bare TiN(100) versus amorphous Si3N4 with 4.3 NH2 and 4.3 NH per nm², initial uptake of (2,4-dimethylpentadienyl)(ethylcyclopentadienyl)ruthenium after the inhibitor aniline (100 Pa; a full layer wherever it stays), precursor at 10 Pa; transition-state theory on r2SCAN+rVV10 (no better than guessing on published processes) (remark: this method missed its lab check on sticking probabilities; first steps on ideal surfaces, not a film's selectivity; one patch of a glass that a learned potential made; the limits are for a further step that takes 1 s or no time; the slab has a lower form; this approach missed its lab check on selectivity; uptake on Si3N4 may be too low; uptake on TiN(100) is rough); lower-bound estimate of the decadic logarithm of the uptake-rate ratio of TiN(100) to Si₃N₄ at 150 °C: -55.0; upper bound of the log10 uptake-rate ratio of TiN(100) to Si₃N₄ at 150 °C: -47.3